Calculated properties

Task: estimate the r2SCAN meta-GGA result for HfSnO4 (space group P4/nbm) (remark: doubtful).
Answer: hole mass (harmonic mean over directions) 1.813 m_e

Q: What does DFT (PBE) give for HfGeSi2O8 (space group Pmmm) (uniaxial [100] strain of +1.2%)?
A: The hole mass (harmonic mean over directions) is 1.719 m_e, the energy relative to the unstrained cell is 1.614 meV/atom and the uniaxial stress, positive in tension is 4.517 GPa.